First-principles data

PET-OMat-S (machine-learned potential) run on Hf4Ga2S (C2/m) finished: VRH shear modulus G = 68.13 GPa, aggregate Young's modulus Y (VRH) = 173.3 GPa, polycrystalline Poisson's ratio ν (Hill average) = 0.272, aggregate compressional wave velocity V_P = 4.420 km s⁻¹, speed of sound (shear waves, polycrystal) = 2.474 km s⁻¹, elastic Debye temperature θ_D = 308.0 K
PET-OMat-S (machine-learned potential) run on AuPd3 (Cmmm, orthorhombic) finished: VRH shear modulus G = 37.25 GPa, aggregate Young's modulus Y (VRH) = 103.6 GPa, polycrystalline Poisson's ratio ν (Hill average) = 0.391, aggregate compressional wave velocity V_P = 3.929 km s⁻¹, speed of sound (shear waves, polycrystal) = 1.665 km s⁻¹, elastic Debye temperature θ_D = 222.7 K
MACE-MPA-0 (machine-learned potential) run on Ta3V2Mo4 (P-3m1, trigonal) finished: VRH shear modulus G = 73.75 GPa, aggregate Young's modulus Y (VRH) = 202.2 GPa, elastic stiffness constant C11 = 346.4 GPa, elastic stiffness constant C12 = 193.1 GPa, elastic stiffness constant C13 = 228.7 GPa, elastic stiffness constant C33 = 356.4 GPa
PET-OMat-S (machine-learned potential) run on ScPb2VO6 (P4/mmm, tetragonal) finished: VRH shear modulus G = 51.26 GPa, aggregate Young's modulus Y (VRH) = 137.4 GPa, elastic stiffness constant C11 = 248.5 GPa, elastic stiffness constant C12 = 88.46 GPa, elastic stiffness constant C13 = 88.98 GPa, elastic stiffness constant C33 = 264.2 GPa
SevenNet-0 (machine-learned potential) run on CoNiAg (P3m1, trigonal) finished: VRH shear modulus G = 44.46 GPa, aggregate Young's modulus Y (VRH) = 120.4 GPa, elastic stiffness constant C11 = 226.7 GPa, elastic stiffness constant C12 = 126.2 GPa, elastic stiffness constant C13 = 76.96 GPa, elastic stiffness constant C33 = 230.1 GPa
PBEsol run on In2Ga2AsSb3 (R-3m, rhombohedral), at the lattice parameters of In2Ga2PSb3 finished: VRH shear modulus G = 23.38 GPa, aggregate Young's modulus Y (VRH) = 63.15 GPa, elastic stiffness constant C11 = 104.8 GPa, elastic stiffness constant C12 = 44.03 GPa, elastic stiffness constant C13 = 61.72 GPa, elastic stiffness constant C33 = 90.90 GPa
PET-OMat-S (machine-learned potential) run on Mg2Hg2S3Se (R3m) finished: VRH shear modulus G = 16.61 GPa, aggregate Young's modulus Y (VRH) = 44.81 GPa, elastic stiffness constant C11 = 77.57 GPa, elastic stiffness constant C12 = 38.89 GPa, elastic stiffness constant C13 = 32.85 GPa, elastic stiffness constant C33 = 79.69 GPa
MACE-MPA-0 (machine-learned potential) run on Pd2PtNi3 (R-3m, rhombohedral) finished: VRH shear modulus G = 67.03 GPa, aggregate Young's modulus Y (VRH) = 179.7 GPa, elastic stiffness constant C11 = 282.6 GPa, elastic stiffness constant C12 = 154.8 GPa, elastic stiffness constant C13 = 125.7 GPa, elastic stiffness constant C33 = 309.1 GPa